Calculated properties

Crystal & Symmetry & Case & Method & Remark & Result \\
\hline
CoSiTi & #189 & - & r²SCAN & doubtful & phonon-limited basal-plane resistivity at room temperature 162.7 uOhm cm; 300 K lattice-scattering resistivity along c 52.57 uOhm cm; electron-phonon mass enhancement parameter λ 0.395; electronic mean free path ℓ at room temperature 2.185 nm \\
Ba$_2$O$_6$SnTa & #123 & +0.75% uniaxial strain along [110] & HISS & - & volume 14.1 Å3/atom \\
C$_4$Mo$_3$NbTi$_4$ & #160 & - & r²SCAN & - & ΔE$_f$ -0.50 eV atom⁻¹ \\
Al$_3$Fe$_2$Mn & #123 & at 4 GPa & HSE06 & - & electronic DOS in a window of about ±0.2 eV centered on the Fermi energy 0.347 states/eV per atom; spin polarization near E$_F$ -31.46 % \\
MgPb$_2$S$_3$ & #71 & - & r²SCAN & - & effective mass of electrons 0.27 m0 \\
B2AsSb & P-4m2 & +4.5% shear strain between [100] and [001] & LDA & - & calculated E$_g$ (direct) 0.838 eV \\
TiIrAs & P-62m & - & r²SCAN & - & calculated band gap 0.00 eV \\
As$_4$In$_7$P$_3$ & #160 & - & r²SCAN+rVV10 & doubtful: it includes the strain energy of another functional's geometry & ΔE$_f$ -0.35 eV atom⁻¹ \\
V2SnPtS8 & P3m1 & - & r²SCAN+rVV10 & - & net magnetic moment μ 0.17 μ_B/atom \\
MoRu$_3$Ti$_4$ & #123 & - & SevenNet-l3i5 (machine-learned potential) & - & ΔE$_f$ -0.65 eV atom⁻¹ \\
AsNiSb & #31 & - & r²SCAN & - & min. optical phonon freq. at Γ (imag. as negative) 97.96 cm⁻¹ \\
Ca$_2$FeH$_6$ (calcium iron hydride) & #225 & - & r²SCAN & - & volume 9.5 Å3/atom \\
Ca3Ga3Si2TaO14 & P321 & - & SevenNet-0 (machine-learned potential) & - & ΔE$_f$ -2.70 eV atom⁻¹ \\
AgAu$_5$ & #189 & - & r²SCAN & - & phonon-limited basal-plane resistivity at room temperature 3.657 uOhm cm; 300 K lattice-scattering resistivity along c 4.129 uOhm cm; electron-phonon mass enhancement parameter λ 0.227; electronic mean free path ℓ at room temperature 25.52 nm \\
NbRhSi & F-43m & - & SevenNet-l3i5+D3(BJ) (machine-learned potential) & - & speed of sound (longitudinal, polycrystalline) 6.147 km/s; shear sound speed (polycrystalline) 2.482 km/s; θ$_D$ from elastic constants 328.0 K \\
Al$_3$Ga$_2$Sb$_5$ & #119 & - & HSE06 & - & calculated band gap 1.49 eV \\